compound	symmetry	system	method	remark	surface energy [J/m²]
TiMnAs2	P-3m1	(10-10) surface	r2SCAN	-	1.07
Pb5Zr3Ti2O15(40-1) surface	Cm, no. 8	-	r2SCAN	may be polar	1.12
Pd5InAl2(114) surface	I4/mmm, no. 139	-	r2SCAN	-	1.38
BaZnSn3(101) surface	I4mm, no. 107	-	r2SCAN	-	0.51
kesterite Cu2ZnSiTe4(110) surface	-	-	r2SCAN	-	0.49
Gd3GaO(010) surface	Pnma, no. 62	-	r2SCAN	-	1.12
L21 Ni2MnSb(331) surface	-	-	r2SCAN	-	1.16
ScRuZn2(311) surface	Fm-3m, no. 225	-	r2SCAN	perhaps lowered by a distortion	1.33
double perovskite Ba2MgWO6(111) surface	-	-	r2SCAN	-	1.24
Nb3Rh7	C2/m	(510) surface	r2SCAN	-	2.33
Ba2BiInS5	Cmc21	(010) surface	r2SCAN	-	0.48
LaSbO4(100) surface	P2_1/c, no. 14	-	r2SCAN	-	0.90
CdGaAlSe4(100) surface	I-4, no. 82	-	r2SCAN	-	0.49
α-CaAlF5	C2/c	(10-2) surface	r2SCAN+rVV10	-	0.68
Hf2VIr3(20-25) surface	R-3m, no. 166	-	r2SCAN	-	2.51
Ca2Si2As3P	C2	(30-1) surface	r2SCAN	-	0.68